Calculated properties

RbLi5O6 (space group Imm2) by vdW-DF2 (remark: doubtful: the cell and its end members may not have kept one structure) -> RbO–LiO mixing energy (Immm endmembers as reference) 91.68 meV atom⁻¹
Rb5LiO6 (space group Imm2, orthorhombic) by MACE-MPA-0 (machine-learned potential) (remark: doubtful: the cell and its end members may not have kept one structure) -> RbO–LiO mixing energy (Immm endmembers as reference) 17.59 meV atom⁻¹